First-principles data

RbEuP2O7 (space group R3m) by r2SCAN meta-GGA → E_f -2.70 eV/atom
Re4B5 (space group P63/mmc) by r2SCAN meta-GGA → E_f -0.37 eV/atom
EuRhH3 (space group Pm-3m) by r2SCAN meta-GGA → E_f -0.64 eV/atom
CuNi2(HPO4)2(OH)2 (space group P21/c) by r2SCAN meta-GGA → E_f -1.58 eV/atom
K2La2O2Br5 (space group I4/mmm) by r2SCAN meta-GGA → E_f -2.48 eV/atom
AgLuTe2 (space group R3m) by HSE06 hybrid DFT → E_f -1.05 eV/atom
AuOBr (space group Cmme) by r²SCAN+D4 → E_f -0.13 eV/atom
AgF3 (space group Fd-3m) by r2SCAN meta-GGA → E_f -1.12 eV/atom
KLaTiTcO6 (space group P1) by r2SCAN meta-GGA → E_f -2.80 eV/atom
Sr2CrO3 (space group Immm) by r²SCAN+U+rVV10 → E_f -2.74 eV/atom
YMgPt2 (space group Fm-3m) by r2SCAN meta-GGA → E_f -1.06 eV/atom
LiGaO2 (space group Pnma), NM calculation by r²SCAN+U+rVV10 → E_f -2.23 eV/atom